DFT results

## fluorine-passivated β-Ga2O3(010) with 11.6 fluorine atoms per nm², ligand transfer F* + B(NMe2)3 → NMe2* + BF(NMe2)2, which hands NMe2 to a top Ga atom (originally bonded to 3 F and 2 O), in-plane supercell area: 1.37 nm2
HSE06-D3(BJ)//r²SCAN+rVV10 results
remark: r2SCAN+rVV10 missed its lab check on barriers; a lower path may exist; a more strongly bound state lies off this path; the surface is metastable, as it has a lower form
overall barrier (largest rise from any state to a later one, desorption included): 0.83 eV

## outward migration of oxygen at W(100), 1.2 O atoms/nm², from the most stable subsurface site within 2.15 Å of the surface to the most stable surface site
r²SCAN+rVV10 on rescaled rev-vdW-DF2 geometries results
remark: the same calculation in rev-vdW-DF2 missed its lab check
overall barrier (without zero-point energy): 0.69 eV

## hydroxyl-covered monoclinic ZrO2(001) bearing 7.5 μ-OH per nm², etch step *Zr + *OH + HCl(g) + H2O(g) → *Zr-Cl + H2O(g) + H2O(g) (HCl turning OH into H2O, with H2O as the proton's relay), lateral cell size: 1.07 nm²
rev-vdW-DF2//r²SCAN+rVV10 results
remark: not checked against measurements; a better way to the gas may need less; no saddle was found
overall barrier (largest rise from any state to a later one, desorption included): 1.74 eV

## β-Si3N4(0001) with 6.0 NH and 6.0 Si-H per nm², etch step (*N)2(*NH)SiH + HF(g) + H2O(g) → (*N)(*NH)SiHF + *NH + H2O(g) (HF breaking the Si-N back bond (to *N), with H2O as the proton's relay), lateral cell size: 1.50 nm²
HSE06-D3(BJ)//r²SCAN+rVV10 results
remark: r2SCAN+rVV10 missed its lab check on barriers; a better way to the gas may need less
overall barrier (largest rise from any state to a later one, desorption included): 1.03 eV